Calculated properties

Q: What does r2SCAN+SOC give for an Au2SnBi2(0 1 0) slab (P21/m) (d_slab = 4.3 Å)?
A: The E_vac − EF is 4.2 eV.

Q: What does DFT-r2SCAN give for an Y2RhGa3(10-10) slab (P63/mmc) (d_slab = 14.2 Å)?
A: The E_vac − EF is 3.1 eV.

Q: What does DFT-r2SCAN give for the (100) surface of WAlO4 (Cmmm) (9.5 Å film)?
A: The E_vac − EF is 7.3 eV.

Q: What does DFT-PBEsol give for a MgTi2Ga2(1 0 0) slab (P4/mbm) (d_slab = 10.4 Å)?
A: The E_vac − EF is 3.8 eV.

Q: What does r2SCAN+SOC give for an ordered W0.4Mo0.6(1 1 0) slab (I4/mmm) (d_slab = 8.9 Å)?
A: The E_vac − EF is 4.8 eV.

Q: What does DFT-PBEsol give for an Y3Pt(1 0 0) slab (Pnma) (d_slab = 3.5 Å)?
A: The E_vac − EF is 2.7 eV.

Task: estimate the DFT-r2SCAN result for an Y2SiSe(11-20) slab (R-3m) (d_slab = 12.1 Å).
Answer: E_vac − EF 3.7 eV

Task: estimate the DFT-PBEsol result for a La2PtPd2(1 0 0) slab (Immm) (d_slab = 12.4 Å).
Answer: E_vac − EF 3.3 eV

Q: What does DFT-HSE06 give for a PdNi5(11-20) slab (P-3m1) (d_slab = 7.6 Å)?
A: The E_vac − EF is 4.2 eV.

Q: What does mBEEF give for a MgLa3Al2(1 1 0) slab (P4/mmm) (d_slab = 5.3 Å)?
A: The E_vac − EF is 2.6 eV.

Q: What does DFT (LDA) give for a two-dimensional structure of ordered WSe0.5Te1.5 (Pm) (2 monolayers) (remark: doubtful)?
A: The E_vac − EF is 4.6 eV.

Task: estimate the DFT (LDA) result for the (100) surface of SrCo2Ga2 (I4/mmm) (4.1 Å film).
Answer: E_vac − EF 3.6 eV

Q: What does MVS give for a Pd4AuIn(0 1 0) slab (C2/m) (d_slab = 5.9 Å)?
A: The E_vac − EF is 4.7 eV.

Q: What does DFT-HSE06 give for a Sr2Rh3Sb4(0 0 1) slab (Fmmm) (d_slab = 13.3 Å)?
A: The E_vac − EF is 3.6 eV.

Q: What does DFT-r2SCAN give for the (111) surface of Sc6Ga2N (Fm-3m) (10.0 Å film) (remark: doubtful: the smearing may have much effect on the result)?
A: The E_vac − EF is 3.8 eV.

Q: What does DFT-HSE06 give for the (010) surface of Ta11Nb (Cmmm) (7.0 Å film)?
A: The E_vac − EF is 5.0 eV.